Computed values

Ga2PAs [Pm], Pm order with 44% unlike pairs
functional: r2SCAN+D3(BJ)
remark: doubtful: it includes the strain energy of another functional's geometry
energy relative to the Pm ordering with 56% unlike pairs: 2.692 meV/atom